{"compound": "Sc-site Ti at the [001] symmetric tilt Σ5 (310) boundary in the L1₂ intermetallic Al₃Sc", "system": "substitutional at the most open Sc site, one solute per 1.06 nm²", "method": "DFT (r2SCAN)", "remark": "not checked against measurements", "E_seg vs. substitutional solute in bulk Al₃Sc (E_seg < 0: segregation favored) [eV]": 0.50}